r2SCAN ΔSCF gives an O atom (of a hydroxyl; neighbours Ga at 1.94 Å (which has 4 O), Zn at 2.00 Å (4 O), In at 2.34 Å (5 O); H at 1.005 Å; 1.0 Å from the defect) at an O vacancy holding two H (charge +2; as one H on metal and a hydroxyl; the missing O was bonded to 2 In and 1 Zn; nearest metals In at 2.1 Å, In at 2.1 Å, Zn at 2.6 Å, Zn at 3.6 Å and Zn at 3.6 Å) in amorphous InGaZnO4 of low density (5.53 g/cm³) (remark: a learned potential made the glass; without the cell's charged background, about 0.2 eV higher per unit of positive charge) a core-level O 1s binding-energy shift (relative to its element's mean in the defect-free film) of 2.36 eV. HSE06-D3(BJ)//r2SCAN+rVV10 with a ωB97M-V cluster correction predicts that the etch step (*O)3Si(CH3) + HF(g) + HF(g) → (*O)2SiF(CH3) + *OH + HF(g) (HF breaking the Si-O back bond, with a second HF as the proton's relay) on amorphous SiO2 with a surface Si-CH3 density of 4.1 nm⁻² (Si site with initial Si-O bond lengths of 1.62, 1.64 and 1.67 Å and Si-C of 1.85 Å, cleavage of the 1.62 Å bond, 1.45 nm² surface cell) (remark: not checked against measurements; may include the release of crowding strain; one patch of a glass that a learned potential made; one site of one small amorphous model) has a reaction energy (from the separated reactants to the separated products) of -0.11 eV and a reaction energy (from the separated reactants to the adsorbed products, before desorption) of -0.45 eV.